Computed values

Crystal  Space group  Functional  Remark  Formation energy [eV/atom]
GaScMg  P-62m  SG4  doubtful: it includes the strain energy of another functional's geometry  -0.4
TaIrCo  P63/mmc  N12  -  -0.5